When IrCo3Si4 in R3 (+3% [0001]/[1-100] shear strain) is calculated with revPBE, the ΔE vs. the undeformed cell is 3.202 meV atom⁻¹ and the shearing stress is 2.950 GPa.
We ran PBEsol on Au2Pb in Fd-3m (+1% biaxial strain in the (001) plane) and found that its ΔE vs. the undeformed cell is 1.604 meV atom⁻¹ and its average in-plane normal stress (+ tensile, − compressive) is 1.225 GPa.
We ran MACE-MPA-0+D3(BJ) (machine-learned potential) on Rb3Ge3Br2ClI6 in Cm (+1.5% biaxial strain in the (001) plane) and found that its ΔE vs. the undeformed cell is 1.210 meV atom⁻¹ and its average in-plane normal stress (+ tensile, − compressive) is 0.322 GPa.
We ran r2SCAN on ordered In0.875Al0.125As in Pmm2 ((001) plane strained biaxially by +4.5%) and found that its ΔE vs. the undeformed cell is 25.93 meV atom⁻¹ and its average in-plane normal stress (+ tensile, − compressive) is 3.139 GPa.
When ordered Ga0.25Al0.75N in Cm ((001)-plane biaxial strain: +2.4%, cell clamped out of plane) is calculated with PBEsol, the ΔE vs. the undeformed cell is 16.95 meV atom⁻¹ and the average in-plane normal stress (+ tensile, − compressive) is 10.25 GPa.
We ran PBE on a freestanding sheet of HfSnS2Se2 (uniaxial Δa/a_0 = +1.5% at fixed transverse dimensions, with a the shortest lattice vector) and found that its ΔE vs. the undeformed cell is 1.790 meV atom⁻¹ and its uniaxial stress (tension positive) is 0.993 N/m.
We ran MACE-MPA-0 (machine-learned potential) on LaYAl2O6 in R32 ((10-10) plane strained biaxially by -2%) (remark: doubtful: the cells may differ in a second way, such as a distortion that only some of them made, so their differences needn't come from the stated change) and found that its ΔE vs. the undeformed cell is 11.02 meV atom⁻¹.
When NaLaTi2O6 in Amm2 (+3.6% [010]/[001] shear strain) is calculated with MACE-MPA-0 (machine-learned potential), the ΔE vs. the undeformed cell is 2.785 meV atom⁻¹ and the shearing stress is 2.278 GPa.
We ran PBE on PbCdSSe in R3m (+2% uniaxial strain along [0001]) and found that its ΔE vs. the undeformed cell is 1.641 meV atom⁻¹ and its uniaxial stress σ (positive in tension) is 1.089 GPa.
We ran PBE on HfTa2ZrSi4 in Pmm2 ((001) plane strained biaxially by -1%) (remark: doubtful) and found that its ΔE vs. the undeformed cell is 2.561 meV atom⁻¹.
When ErNi2Si2 in I4/mmm ((100) plane strained biaxially by +1.5%) is calculated with CHGNet 0.3.0 (machine-learned potential), the ΔE vs. the undeformed cell is 2.839 meV atom⁻¹ and the average in-plane normal stress (+ tensile, − compressive) is 2.055 GPa.
When a freestanding sheet of BN (under an in-plane biaxial strain of +1.6%) is calculated with PET-OMat-S+D3(BJ) (machine-learned potential), the ΔE vs. the undeformed cell is 14.65 meV atom⁻¹ and the mean in-plane 2D stress (positive = tensile) is 5.183 N/m.
When TaMo in Cmmm ((100) plane strained biaxially by +1.5%) is calculated with PET-OMat-S (machine-learned potential), the ΔE vs. the undeformed cell is 7.544 meV atom⁻¹ and the average in-plane normal stress (+ tensile, − compressive) is 4.732 GPa.
When ordered Sn0.125Ge0.875 in Cm ((001) plane strained biaxially by +1%) is calculated with CHGNet 0.3.0 (machine-learned potential), the ΔE vs. the undeformed cell is 0.326 meV atom⁻¹ and the average in-plane normal stress (+ tensile, − compressive) is 0.181 GPa.
We ran SevenNet-0 (machine-learned potential) on Nb2P5 in Pnma ((001) plane strained biaxially by +1%) and found that its ΔE vs. the undeformed cell is 1.912 meV atom⁻¹ and its average in-plane normal stress (+ tensile, − compressive) is 1.883 GPa.
We ran LDA on θ-Al2O3 in C2/m (+4.5% [010]/[100] shear strain) and found that its ΔE vs. the undeformed cell is 7.145 meV atom⁻¹ and its shearing stress is 5.486 GPa.
We ran GFN1-xTB (tight binding) on ordered WS0.75Se1.25 in P3m1 ((0001) plane strained biaxially by -1.5%) and found that its ΔE vs. the undeformed cell is 5.615 meV atom⁻¹ and its average in-plane normal stress (+ tensile, − compressive) is -3.440 GPa.
When Cd2Zn2PbGeO8 in Pmm2 (+3% [100]/[010] shear strain) is calculated with PET-OMAD-S (machine-learned potential), the ΔE vs. the undeformed cell is 1.334 meV atom⁻¹ and the shearing stress is 1.115 GPa.
When H4MgZnO4 in C2/m (+1.5% uniaxial deformation along [010]) is calculated with PET-OMat-S+D3(BJ) (machine-learned potential), the ΔE vs. the undeformed cell is 0.752 meV atom⁻¹ and the uniaxial stress σ (positive in tension) is 1.979 GPa.
We ran PBEsol on ordered InP0.5As0.5 in P3m1 ((0001)-plane biaxial strain: +3%, cell clamped out of plane) and found that its ΔE vs. the undeformed cell is 20.27 meV atom⁻¹ and its average in-plane normal stress (+ tensile, − compressive) is 3.770 GPa.
When Fe3Co2Pt in P4/mmm (-1.5% biaxial strain in the (001) plane) is calculated with PBEsol (remark: doubtful), the ΔE vs. the undeformed cell is 1.869 meV atom⁻¹.
When anatase TiO2 in I41/amd (-1% biaxial strain in the (110) plane) is calculated with RPBE, the ΔE vs. the undeformed cell is 1.589 meV atom⁻¹ and the average in-plane normal stress (+ tensile, − compressive) is -2.102 GPa.
When PdHg2Zn in Pmm2 ((001) plane strained biaxially by +3%) is calculated with PET-OMat-S (machine-learned potential), the ΔE vs. the undeformed cell is 5.413 meV atom⁻¹ and the average in-plane normal stress (+ tensile, − compressive) is 1.472 GPa.
When Al4TeSeS2 in P3m1 (+1.5% uniaxial deformation along [1-100]) is calculated with PET-OMAD-S+D3(BJ) (machine-learned potential), the ΔE vs. the undeformed cell is 1.016 meV atom⁻¹ and the uniaxial stress σ (positive in tension) is 1.082 GPa.
When Al2NP in P3m1 ((10-10) plane strained biaxially by +1.2%) is calculated with PBEsol, the ΔE vs. the undeformed cell is 2.840 meV atom⁻¹ and the average in-plane normal stress (+ tensile, − compressive) is 2.707 GPa.
When AlN ((10-10)-plane biaxial strain: +1.6%, cell clamped out of plane) is calculated with PBE+D3(BJ), the ΔE vs. the undeformed cell is 7.312 meV atom⁻¹ and the average in-plane normal stress (+ tensile, − compressive) is 7.228 GPa.
We ran PET-OMat-S (machine-learned potential) on SnSi2C3 in Cm ((001) plane strained biaxially by +0.75%) and found that its ΔE vs. the undeformed cell is 1.822 meV atom⁻¹ and its average in-plane normal stress (+ tensile, − compressive) is 3.099 GPa.
When Cu6SbAsS8 in Pm ((100) plane strained biaxially by +2.4%) is calculated with PET-OMAD-S (machine-learned potential), the ΔE vs. the undeformed cell is 9.293 meV atom⁻¹ and the average in-plane normal stress (+ tensile, − compressive) is 3.342 GPa.
When Ti3InN in Pm-3m (+0.75% uniaxial strain along [110]) is calculated with PBEsol, the ΔE vs. the undeformed cell is -0.111 meV atom⁻¹ and the uniaxial stress σ (positive in tension) is 0.367 GPa.
We ran WC on Na6S5O in P3 (+2% uniaxial strain along [1-100], other dimensions held) and found that its ΔE vs. the undeformed cell is 1.270 meV atom⁻¹ and its uniaxial stress σ (positive in tension) is 0.953 GPa.
We ran SevenNet-0 (machine-learned potential) on InGaSeTe in Fmmm (uniaxial strain ∥ [100]: +3.6%, transverse dimensions constant) and found that its ΔE vs. the undeformed cell is 6.624 meV atom⁻¹ and its uniaxial stress σ (positive in tension) is 1.975 GPa.
We ran MACE-MPA-0 (machine-learned potential) on a freestanding sheet of MoSe2 (under an in-plane biaxial strain of +3%) and found that its ΔE vs. the undeformed cell is 19.10 meV atom⁻¹ and its mean in-plane 2D stress (positive = tensile) is 3.067 N/m.